With harmonic transition-state theory on RPBE//rev-vdW-DF2, we obtain for the dissociation of adsorbed O₂ into 2 O adatoms on Rh(211) with CH₂CHCH₂ preadsorbed at 2.8 nm⁻² (1.07 nm² of surface per periodic cell) (remark: the layer rearranges into a higher form than its reference, and a lower one may exist) a log10 of the backward rate constant in s⁻¹ (300 °C, per site at unit coverages) of -3.9. Calculations on the reaction HCOOH* → HCO* + OH* on Ru(0001) precovered with 1.3 dmpd per nm² (1.59 nm² cell, dmpd: 2,4-dimethylpentadienyl) with harmonic transition-state theory on RPBE//rev-vdW-DF2 (remark: an adsorbed state may be short-lived) yield a log10 of the backward rate constant in s⁻¹ (300 °C, per site at unit coverages) of 5.0. Calculations on SiH₂I(ads) → SiH₂(ads) + I(ads) on the Mo(111) surface with harmonic transition-state theory on r²SCAN+rVV10//rev-vdW-DF2 (remark: the same calculation in rev-vdW-DF2 missed its lab check on barriers; no saddle, as the path falls straight to the products; a reactant or product has no intact minimum) yield a log10 of the backward rate constant in s⁻¹ (300 °C, per site at unit coverages) of -6.3.